Simulation summary

Crystal & Space group & Functional & Result \\
\hline
anti-K2NiF4-type Ca4P2O & - & DFT-r2SCAN & bulk modulus 67 GPa \\
VFe6Al5 intermetallic & C2/m, monoclinic & DFT-r2SCAN & N(EF) 0.43 per eV per atom \\
Hf2CuAl3 intermetallic & R-3m, rhombohedral & DFT-r2SCAN & d ln M/d ln V 0.73; B 134 GPa \\
Cs2NaInI6 (cesium sodium indium iodide) & Fm-3m, cubic & r2SCAN+rVV10 shifted to the HSE06 gap & zero-frequency electronic refractive index 2.00; optical dielectric constant 3.99; real refractive index (589 nm) 2.21; photon energy at which the direct absorption coefficient reaches 1 μm⁻¹ 2.04 eV; calculated offset of the absorption onset above the band gap 0.45 eV; photon energy at which the direct absorption coefficient reaches 10 μm⁻¹ 4.79 eV \\